DFT results

- ordered Sn0.125Ge0.75Si0.125 (Cm, No. 8), ε_biax = -1.5% in the (001) plane: GFN1-xTB (tight binding) DOS near EF (about ±0.2 eV) 0.071 states/eV per atom, strain energy per atom 3.748 meV/atom, mean in-plane stress (negative in compression) -1.624 GPa
- VSiC2 (P6_3mc, No. 186), uniaxial strain ∥ [1-100]: -2.25%, transverse dimensions constant: DFT-LDA DOS near EF (about ±0.2 eV) 0.508 states/eV per atom
- Ru (Fm-3m, No. 225): DFT (PBE) DOS near EF (about ±0.2 eV) 1.105 states/eV per atom, average vF 6.733 10⁵ m/s
- MnMo2CoGe2 (P3m1, No. 156): DFT-LDA DOS near EF (about ±0.2 eV) 0.689 states/eV per atom, degree of spin polarisation around EF -3.29 %, max. atomic spin moment ms 2.453 Bohr magnetons
- CuPt-ordered InSb0.5As0.5 (R3m, No. 160): AM05 DOS near EF (about ±0.2 eV) 0.033 states/eV per atom
- InAgB2C2 (P-3m1, No. 164): DFT (PBEsol) DOS near EF (about ±0.2 eV) 0.178 states/eV per atom
- Ta2TiSi6 (C222, No. 21): DFT (PBEsol) DOS near EF (about ±0.2 eV) 0.235 states/eV per atom
- τ-MnAl: r2SCAN meta-GGA DOS near EF (about ±0.2 eV) 0.483 states/eV per atom, average vF 5.260 10⁵ m/s, degree of spin polarisation around EF -46.04 %, max. atomic spin moment ms 2.648 Bohr magnetons [expt.: MnAl (τ, P4/mmm): ordered moment = 1.94 μB (for Mn)]
- TaRu3 (Pm-3m, No. 221), under uniaxial strain of +1% in the [110] direction: DFT-LDA DOS near EF (about ±0.2 eV) 1.068 states/eV per atom, average vF 5.014 10⁵ m/s
- Ru7Co (Im-3m, No. 229): DFT-LDA (remark: doubtful) DOS near EF (about ±0.2 eV) 2.256 states/eV per atom
- B2 TaRu (Pm-3m): DFT (PBE) DOS near EF (about ±0.2 eV) 1.514 states/eV per atom, average vF 3.306 10⁵ m/s
- C15 ZrZn2, pressurized to 4 GPa: DFT-LDA DOS near EF (about ±0.2 eV) 1.204 states/eV per atom
- FeAlNSb (P3m1, No. 156): PW91 DOS near EF (about ±0.2 eV) 0.563 states/eV per atom, average vF 5.032 10⁵ m/s
- L10 NiFe (P4/mmm): AM05 DOS near EF (about ±0.2 eV) 0.633 states/eV per atom, average vF 4.573 10⁵ m/s, degree of spin polarisation around EF -40.58 %, max. atomic spin moment ms 2.584 Bohr magnetons [expt.: Fe0.5Ni0.5 (alloy, Fm-3m): ordered moment = 2.54 μB (single crystal, for Fe, 300 K, disordered, neutron scattering)]
- CrMnO4 (Cmmm, No. 65), under uniaxial strain of -0.75% in the [100] direction: DFT (PBEsol) DOS near EF (about ±0.2 eV) 0.348 states/eV per atom, degree of spin polarisation around EF -66.70 %, max. atomic spin moment ms 2.141 Bohr magnetons, strain energy per atom 0.778 meV/atom, uniaxial stress (tension positive) -3.575 GPa
- LuYIn4Ga2 (Pmm2, No. 25): DFT (PBEsol) DOS near EF (about ±0.2 eV) 0.400 states/eV per atom